{"compound": "KAgCl3", "space_group": "R-3c", "system": "relaxed from R3c", "method": "PBEsol", "E_f [eV per atom]": -1.09}
{"compound": "Rh2AgGe", "space_group": "Pm-3m", "method": "HSE06", "remark": "doubtful: it includes the strain energy of another functional's geometry", "E_f [eV per atom]": -0.33}
{"compound": "Ag3AuO6", "space_group": "P1", "method": "HSE12", "computed minimum direct band gap [eV]": 2.343}
{"compound": "Hf4GaO8", "space_group": "F-43m", "method": "r2SCAN", "atomic volume [Å^3/atom]": 15.0}